Na11CuSi12O12N12 [P1] | HSE | calculated band gap 4.84 eV
BaScGa [P-62m] | GGA-PBEsol | bulk modulus 36 GPa
CuGa7Ti8O28 [P1] | HSE | net magnetic moment 0.00 μB per atom
RaLa24As23 [C2] | r2SCAN+rVV10 | formation energy -1.47 eV per atom
Rh2BiSb [P2_1/m] | r2SCAN+rVV10 | formation energy -0.37 eV per atom
La3SmNi4 [P3m1] | r²SCAN (remark: 4f levels left out) | calculated band gap 0.00 eV
Ba12Zr9W2O36 [Cmmm] | r²SCAN | formation energy -3.41 eV per atom
AgSbO3 [C2/m] | HSE | calculated band gap 1.74 eV [observed: AgSbO3 (phase not stated): band gap = 2.58 eV]
Sn(CN2)2 [Pbcn] | r2SCAN+rVV10 | shear modulus 21 GPa | Young's modulus 55 GPa
Cs6Ta5Nb(O2)F34 [P1] | r2SCAN+rVV10 | hole self-trapping energy 2.17 eV | depth of the self-trapped hole's level 4.08 eV
BaSrRu2Rh2As4 [P-4m2] | r²SCAN | formation energy -0.89 eV per atom
Sr5Bi2Te2 [R3], neutral tellurium monovacancy (V_Te), μ_Te at the Te-rich limit | r2SCAN+rVV10 | formation energy 4.59 eV
HoCoSn [Pnma], (101) surface | r²SCAN | surface energy 1.10 J/m²
Rb2Rh4SiAs3 [P-4m2] | r²SCAN | density 6.14 g/cm³ | energy above competing phases 273 meV/atom | cohesive energy 4.10 eV/atom | states at Fermi level 0.40 per eV per atom
AgAuSc2O4 [R-3m] | r²SCAN | volume 13.8 Å³ per atom
Li2Ti4N5 [C2/m] | r²SCAN | density 4.03 g/cm³ | energy above competing phases 133 meV/atom | cohesive energy 5.68 eV/atom | states at Fermi level 0.29 per eV per atom
Ta2Sn2C [P-3m1], (0001) face | r²SCAN | work function 4.94 eV
Ca9Si4O16(O2) [P2_1], (100) face | r²SCAN | surface energy 0.85 J/m²
KCuTe [P6_3/mmc], light: sun, lifetime: 1, gap: HSE06, bands: semilocal | a photovoltaic cell's simulation (drift-diffusion, with HSE06's gap and AMSET on r2SCAN's bands) | cell efficiency in sunlight 19.2 % | open-circuit voltage in sunlight 1.02 V | short-circuit current per watt in sunlight 228 mA/W | fill factor in sunlight 82 %
Y2CrO6 [C2/c] | r²SCAN | bulk modulus 126 GPa
CaMgCo2Si2 [P4/nmm] | r2SCAN+rVV10 | volume 16.7 Å³ per atom
pyrochlore Pt2In2O7, (110) face | r²SCAN | ionization potential 6.17 eV
BiScS2 [C2/c] | r2SCAN+rVV10 | net magnetic moment 0.00 μB per atom
Zn2FeRu(P2O7)2 [P-1], (110) face | RPBE (remark: relaxed again to a c axis 7% longer than its try's) | adsorption energy of H by RPBE -0.32 eV